Compound & Symmetry & Case & Functional & Remark & Result \\
\hline
amorphous multicomponent oxide with In, Ga and Zn cations in a mole ratio of 1:2:1 & - & Ga atom (neighbours O at 1.82, 1.82, 1.85 and 1.86 Å; nearest metal In at 2.81 Å; 2.46 Å from the defect) at interstitial H (charge 0; as unbonded H; nearest metals Zn at 2.3 Å, Ga at 2.5 Å, Zn at 2.7 Å, Ga at 2.7 Å and In at 2.7 Å) & HSE06 on r2SCAN geometries & a learned potential made the glass; this method's Ga and In couplings were 30 to 70% too small in two measured radicals; the isotropic part lacks core polarization; this form is never the stable one in HSE06 & isotropic ⁶⁹Ga hyperfine coupling -51.3 MHz; principal ⁶⁹Ga hyperfine value (smallest in size) -49.4 MHz; principal ⁶⁹Ga hyperfine value (middle in size) -51.1 MHz; principal ⁶⁹Ga hyperfine value (largest in size) -53.4 MHz \\
amorphous InGaZnO4 cooled from the melt at 270 K/ps & - & Zn atom (neighbours O at 1.98, 2.07, 2.12 and 2.17 Å; H at 1.73 Å; nearest metal Zn at 2.78 Å; 1.73 Å from the defect) at interstitial H (charge -1; as H on metal; nearest metals Zn at 1.7 Å, In at 1.9 Å, Zn at 2.6 Å, Ga at 2.8 Å and Ga at 3.0 Å) & r2SCAN meta-GGA & such values missed their lab check; a learned potential made the glass; usually not the lowest form at this charge; the sign means little, as η is near 1 & quadrupole coupling C_Q of ⁶⁷Zn -10.6 MHz; field-gradient asymmetry η 0.95 \\
Br in place of one N atom in the top plane of the TiN(100) surface & - & off-site relaxation of Br & RPBE on rescaled rev-vdW-DF2 geometries & the same calculation in rev-vdW-DF2 missed its lab check on pure metals & substitution energy (Br taken from gaseous HBr minus ½ H2, N returned to gaseous NH3 minus 3/2 H2) -0.54 eV; segregation energy (from the like site 4.3 Å deep, negative if this site is favored) -6.88 eV \\
a free-standing (111) film of 6 cation layers cut from monoclinic (P21/c) ZrO2 & - & bare & r2SCAN+rVV10 & not checked against measurements; the k-mesh can miss a band edge & electron affinity (from the bulk band edge, mean of both faces) 3.08 eV \\
interstitial F in a stack of amorphous HfO2 between TiN(001) electrodes & - & 1.7 Å from the electrode's outer plane at interface 1, 8.6×10¹³ per cm² & HSE06 hybrid DFT & one site in one model; includes a wider rearrangement of the stack; only its sign was checked against measurements & shift of the electron barrier (positive if the effective work function rises) 0.25 eV \\
non-crystalline SiO2 with 4.1 surface OH groups per square nanometer & - & MoOCl4 adsorbed on a full inhibitor layer of (dimethylamino)trimethylsilane (bound by SiMe3(NMe2) + H* → SiC3H9* + C2H7N; 2.8 per nm²), simulation cell cross-section 1.45 nm² & r2SCAN+rVV10 & one patch of a glass that a learned potential made; the slab has a lower form & shortest distance from the molecule's Cl to an inhibitor's H 2.85 Å; height of the precursor's Mo above the undisturbed layer's top heavy atom 1.4 Å; net Bader charge of the adsorbed molecule -0.03 e \\
amorphous In-Ga-O with In:Ga = 1:1 & - & O atom (bonded to 2 In and 1 Ga at 1.94 to 2.19 Å), sample 1, generated by quenching, no defect introduced & HSE06 on r2SCAN geometries & such values missed their lab check; a learned potential made the glass & quadrupole coupling C_Q of ¹⁷O -4.30 MHz \\
W & - & interstitial B (B_{i}) diffusion, path: the lowest for long-range travel & GGA-PBEsol & this method missed its lab check & migration volume (positive if pressure raises the barrier) 0.8 Å³; slope of the migration barrier with tensile biaxial strain in the (110) plane (minimum over orientations) -82 meV/%; slope of the migration barrier with tensile biaxial strain in the (110) plane (maximum over orientations) 105 meV/%; slope of the migration barrier with tensile strain under uniaxial stress along [100] (minimum over orientations) -95 meV/%; slope of the migration barrier with tensile strain under uniaxial stress along [100] (maximum over orientations) 167 meV/% \\
[In(HP2O7)(OH)(H2O)3]⁻ in aqueous solution & - & octahedral, singlet, ligand bound by 2 phosphoryl O, protonated at phosphoryl O; ligand, in any protonation state: pyrophosphate & B3LYP-D4/C-PCM with 12 explicit outer waters & - & mean bond length from In to the ligand's phosphoryl O 2.188 Å; mean bond length from In to hydroxide 2.079 Å; mean bond length from In to water 2.256 Å; number of hydrogen bonds donated to the outer waters 6; number of hydrogen bonds accepted from the outer waters 8 \\
splitting of a C6 chain into CCCCC and a single carbon atom (all adsorbed) on the silicon-terminated (10-12) face of NbSi2 & - & chain-C6: a chain of bare carbon atoms & RPBE//rev-vdW-DF2 & not checked against measurements & reaction energy (each species adsorbed separately) 0.71 eV \\
Ni(CH2CHCH2)(CH2CHCH)* on Ni(111) & - & - & rev-vdW-DF2 & - & shortest bond from adsorbate Ni to surface Ni 2.33 Å; shortest bond from adsorbate C to surface Ni 1.99 Å; longest Ni-C bond length within the adsorbate 2.10 Å; longest C-C bond length within the adsorbate 1.45 Å \\
process ZnF(OH)(g) + e⁻ → Zn(OH)(g) + F⁺(g) + 2e⁻ & - & - & B2GP-PLYP-D3(BJ)//ωB97X-D3(BJ) & not checked against measurements & thermochemical threshold energy at 0 K 22.59 eV \\
non-crystalline Al2O3 with 7.2 surface OH groups per square nanometer & - & reaction [C6H6N]* + Mo(cht)(CO)3 → [C6H6N]Mo(cht)(CO)2* + CO (Mo(cht)(CO)3 = tricarbonyl(cycloheptatriene)molybdenum) at a full inhibitor layer of aniline (bound by aniline + OH* → C6H6N* + H2O; 4.5 per nm²), less one molecule per cell,, 1.11 nm² slab cell, gas phase at 10 Pa & transition-state theory on r2SCAN+rVV10 & not checked against measurements; a spectator ligand has slipped on or left its metal; from a constrained structure, not a true saddle; one patch of a glass that a learned potential made; the slab has a lower form; with estimated vibrations & log10 of the net rate per site in s⁻¹, ignoring competing reactions (150 °C) -21.4; log10 of the net rate per site in s⁻¹, ignoring competing reactions (250 °C) -17.7; log10 of the net rate per site in s⁻¹, ignoring competing reactions (350 °C) -15.2 \\
Si & - & H_{i}–Fe_{i}, charge +1, spin 1, about Cs symmetry, nucleus: Si with 1 H at 1.72 Å, 1 Fe at 2.30 Å and 4 Si at 2.35 to 2.55 Å, 2.3 Å from the atom with the most spin & HSE06 hybrid DFT & the isotropic part lacks core polarization & principal ²⁹Si hyperfine value (smallest in size) 21.8 MHz; principal ²⁹Si hyperfine value (middle in size) 27.3 MHz; principal ²⁹Si hyperfine value (largest in size) 32.2 MHz \\
ZnSe & - & Be_{Zn} center, neutral charge state & PBEsol (partly with r2SCAN force constants) + T-matrix and Boltzmann transport & the same calculation in r2SCAN missed its lab check; a lower structure may have been missed; this charge state may not be the stable one & threshold defect concentration (lowering the lattice thermal conductivity at 300 K by 10%) 7.2e+19 cm⁻³ \\
CdS & F-43m & twin lamella with a thickness of 3d (d = interplanar spacing) on (111), both interfaces combined & r2SCAN meta-GGA & - & expansion normal to the fault -0.009 Å; step in an electron's potential energy across the fault (going towards the cation face) 0.075 eV \\
polar orthorhombic (Pca21) HfO2 with Al on 6.25% of the cation sites and compensating vacancies on 1.56% of the O sites & - & (001) film at 0% biaxial strain, one quasi-random Hf30Al2O63 cell, lowest unconstrained path found for polarization reversal in 32 formula units & r2SCAN+rVV10 & - & volume per cation site (at the transition state) 33.09 Å³; calculated band gap (at the transition state) 4.1 eV \\
Y in place of Zr at the 180° domain wall on (010) in polar orthorhombic (Pca21) ZrO2 & - & with the tetragonal pattern kept and the polar layers in register, charge -1, defect at (0, 0, 0) of the non-polar parent's cell, one defect per 54 Å² of wall & r2SCAN+rVV10 & - & shortest bond of Y (at its best place at the wall) 2.20 Å; Bader charge of Y (at its best place at the wall) 2.25 e; shortest bond of Y (in its preferred domain) 2.16 Å; Bader charge of Y (in its preferred domain) 2.25 e \\
V_O near the a-HfO2/a-SiO2 interface & - & 1.5 Å into the amorphous SiO2 from interface 1, total charge +2, reaction: H in the O vacancy + H on a nearby anion → the vacancy + H2 & r2SCAN meta-GGA & one path at one site in one model; more than one step, with one saddle converged; not checked against measurements & reverse barrier 1.36 eV \\
amorphous Ga-Zn-O with Ga:Zn = 1:2 & - & Zn atom (bonded to 4 O at 1.89 to 2.45 Å), sample 1, generated by quenching, no defect introduced & r2SCAN with semicore states & such values missed their lab check; a learned potential made the glass & quadrupole coupling C_Q of ⁶⁷Zn 38.4 MHz \\
Mo & Im-3m & impurity-diffusion jump of one zirconium atom into a neighboring molybdenum vacancy, jump vector (0.5, 0.5, 0.5) in fractional coordinates, jump length 2.73 Å & PBEsol + a wind-force scattering model & the same calculation in r2SCAN missed its lab check; its sign is often wrong in transition metals & electron-wind coefficient K, the wind's effective charge times the resistivity (negative if pushed along the electron flow) (current along the jump) 75 μΩ cm \\
parallel bilayer of PtSe2 on ZrS2 midway between AbC AbC and AbC BcA stacking & - & bottom-up stacking notation, uppercase anions, strained into a commensurate 1×1 cell & HSE06-D3(BJ) on r2SCAN+rVV10 geometries & not checked against measurements & electrostatic potential step (vacuum above minus below) 15.8 mV \\
Al substituting for Ru at the Σ5 (310)[001] symmetric tilt grain boundary in CsCl-type RuAl & - & 1.18 solute atoms per nm² & GGA-PBEsol & not checked against measurements & segregation energy from the same sort of site in bulk RuAl (negative if bound) (most stable site) -1.20 eV \\
aqueous-phase [MoOF3(HF)(H2O)] & - & distorted octahedral, S = 1/2 & ωB97M-V/SMD//B3LYP-D4 with no outer waters & - & spin population on Mo 0.94 \\